DFT results

| compound | system | functional | remark | energy of the transition state less that on the clean surface, both relative to the gas [eV] |
|---|---|---|---|---|
| Rh(acac)3(ads) → Rh(CH<sub>3</sub>C(O)CHC(CH<sub>2</sub>)O)(acac)2(ads) + H(ads) on NH-precovered Rh(211) (5.6 NH/nm²) | 1.78 nm² cell, acac: acetylacetonate | r2SCAN+rVV10//rev-vdW-DF2 | the same calculation in rev-vdW-DF2 missed its lab check on clean surfaces' barriers; the slab's lower magnetic state isn't used; it binds differently on the clean surface | 2.16 |
| reaction Ru(CH2CHCHCH2)(PhEt)* → Ru(cyclo[C(CH2CH2)CHCHCHCHCH])(CH2CHCHCH2)* + H* on Ru(10-15) precovered with 1.2 PhEt per nm² | 1.69 nm² cell, PhEt: ethylbenzene | optB88-vdW//rev-vdW-DF2 | the same calculation in rev-vdW-DF2 missed its lab check on clean surfaces' barriers; the barrier may be too high, as the path starts above the reactants' lowest state; it binds differently on the clean surface | -0.23 |
| H-precovered Ir(211) (9.1 × 10¹⁴ H cm⁻²): H<sub>2</sub>* → 2 H* | periodic surface cell of 1.09 square nanometres | r2SCAN+rVV10//rev-vdW-DF2 | the same calculation in rev-vdW-DF2 missed its lab check on clean surfaces' barriers; a stray imaginary mode, so a lower structure may lie near; the saddle is mainly another motion than the bond's breaking; the clean surface's value is doubtful | 0.00 |
| reaction MoO2(acac)2* → MoO2(CH3C(O)CHC(CH2)O)(acac)* + H* on Mo(321) precovered with 7.8 H per nm² | 1.67 nm² cell, acac: acetylacetonate | rev-vdW-DF2 | this method missed its lab check on clean surfaces' barriers; the barrier may be far too high, as the path may not begin at the reactant's lowest pose; the clean surface was searched harder than the layer; further bonds break past the saddle | 1.06 |